Computed values

HfZrN2Cl2 (R3m), sheet, 1 layer; DFT-PBE (remark: doubtful: it includes the strain energy of another functional's geometry); formation energy: -1.97 eV/atom
TaTiSi2, (010)-oriented slab, approximately 10 Å thick, indexed in the ordered unit cell, with Hf on the outermost Ta sites; DFT-PBE; density of states at the Fermi level: 0.725 states/eV per atom
Au3Cu, (111)-oriented slab, roughly 9 Å in thickness, outermost Au sites occupied by Mg; DFT-PBE (remark: doubtful); density of states within about 0.2 eV of the Fermi level: 0.398 states/eV per atom
ordered CdSe0.5Te0.5 (R3m), As_{Se}, 1 of 7 replaced; DFT (LDA); computed gap between filled and empty levels: 0.000 eV
Bi3Se4 (R-3m), nanosheet, 2L; PBE+D3(BJ) (remark: doubtful); cleavage energy: 0.39 J/m2
WMoGe2Si2 (C2/m), (100) surface, 16.0 Å film; optB86b-vdW; density of states within about 0.2 eV of the Fermi level: 0.417 states/eV per atom
GeBiSbSe4 (R3m), nanosheet, 2L; HSEsol (remark: doubtful: the step to a band edge, which was taken from another method's bands, may not hold here); computed band gap: 0.00 eV
orthorhombic NiGe (Pnma), (010) surface, 5.1 Å film; DFT-PBEsol; density of states within about 0.4 eV of the Fermi level: 0.546 states/eV per atom
Cs2Pb2I3ClBr2 (Fmmm); PBE+D3; electron effective mass: 0.15 m_e
dicobalt carbide(001) slab (Pnnm), 4.2 Å thick layer; DFT (LDA); density of states within about 0.2 eV of the Fermi level: 1.760 states/eV per atom
zinc-blende Si0.5Ge0.5(110) slab, 15.7 Å thick hydrogen-passivated film; DFT-PBEsol; electron affinity: 3.64 eV
InNa3O2 (Pmmm), neutral Na vacancy (12-fold site), 24-atom cell, from the pure elements; DFT-PBE; formation energy: 1.48 eV
Co2Pd (I4/mmm), (110) surface, 5.6 Å film; DFT-PBE; mean distance to the nearest neighbour: 2.443 Å; distance between the film's outermost nuclei: 3.984 Å; shortest distance between two atoms: 2.325 Å
ordered Zn0.5Hg0.5Te(11-20) slab (R3m), 11.3 Å thick layer; DFT-PBE; surface energy: 0.14 J/m2
SiC (P3m1), (11-20) surface, 4.6 Å film; DFT-PBE; work function: 4.83 eV [measured: SiC (hexagonal (listed as wurtzite), P63mc): work function = 4.4 eV]
rhodium silicide(010) slab (P21/c), 6.9 Å thick layer; DFT-PBE; computed band gap: 0.00 eV